DFT results

- VNIBr3 (space group P-1): r2SCAN+D3(BJ) (remark: doubtful: it relaxed to a cell whose proportions differ from the given one's by over 8%) static ε_r 7.4
- trigonal K6OPo2 (space group P-3m1): DFT (PBEsol) (remark: doubtful) static ε_r 9.8
- orthorhombic BiNbO4 (space group Cmc2_1), -1% (001) biaxial strain: DFT (r2SCAN) static ε_r 146.9 [observed: unstrained BiNbO4 (Pnna): static permittivity = 42.7 (ceramic, microwave, with 0.8 wt% V2O5 sintering aid, sintered 960 C)]
- GaAlBP3 (space group P3m1): DFT (PBEsol) (remark: doubtful) static ε_r 11.4
- trigonal HfTi2SiC4 (space group P3m1), -0.8% (0001) biaxial strain: r2SCAN+D3(BJ)-ATM (remark: doubtful) static ε_r 22.3
- monoclinic Sr5MgS6 (space group C2/m), lattice parameters set to Ca5MgS6 values: DFT (PBEsol) static ε_r 10.9
- trigonal MgBeZnSe3 (space group P3m1): DFT (PBEsol) static ε_r 8.8
- rhombohedral CuCNSe (space group R3m), lattice parameters set to CuCNS values: DFT (PBEsol) static ε_r 6.8
- trigonal Ga5Sc3N8 (space group P3m1), lattice parameters set to Ga5Al3N8 values: DFT (r2SCAN) static ε_r 9.9
- RbKAuAs (space group P21/m), -2.25% biaxial strain in the (010) plane: DFT (r2SCAN) (remark: doubtful) static ε_r 11.8
- Be2Cd2ZnHgS6 (space group Cm), +1.5% shear strain between [100] and [010]: DFT (r2SCAN) static ε_r 10.8
- monoclinic GaSbO4 (space group P2_1/c): DFT (r2SCAN) static ε_r 12.4